uncovered Ru(0001) substrate, one impact of a neutral 15 eV Ar atom, incident along the normal, aimed at a point 0.1 Å from the middle of the widest gap between the top atoms, on a line that passes 1.46 Å from Ru at the top and 1.58 Å from Ru at the top, slab at 0 K, at the moment of the greatest force on the projectile
functional: PBEsol on r2SCAN geometries
remark: not checked against measurements; one trajectory, not a mean
PE vs. resting slab + distant projectile: 9.85 eV

methylated a-SiO2 representing SiOCH, with surface densities of 2.8 nm⁻² for Si-CH3 and 1.4 nm⁻² for OH, H2 adsorbed on a full inhibitor layer of HCOOH (bound by HCOOH + OH* → CHO2* + H2O; 1.4 per nm²), supercell area of 1.45 nm²
functional: r2SCAN+rVV10
remark: one patch of a glass that a learned potential made; the slab may have a lower form
nearest-neighbor distance from the molecule's H to surface O: 2.98 angstrom
net Bader charge of the adsorbed molecule: 0.00 e

adsorbate-free Mo (110) facet, Cl atom (bonded to Si, and to Mo of the surface; one of 2 alike) of intact adsorbed Si(nPr)Cl3, θ = 0.89 nm⁻²
functional: RPBE ΔSCF on r2SCAN+rVV10 geometries
remark: not checked against measurements; at best metastable, as a reacted form is lower
core-level Cl 2p3/2 binding-energy shift (relative to Cl bonded to Si in gaseous Si(nPr)Cl3, after adding the adsorbate-free surface's work function): -1.04 eV

bare Ta(110), ordered monolayer of the thiol C8H18S (R-SH → RS* + ½ H2, R = octyl), 5.21 molecules per nm², 2 per cell
functional: BEEF-vdW on rev-vdW-DF2 geometries
remark: not checked against measurements
average reaction energy per adsorbate (uncoated surface and gas as reference, negative = favourable): -2.66 eV
surface work function prior to functionalisation: 5.01 eV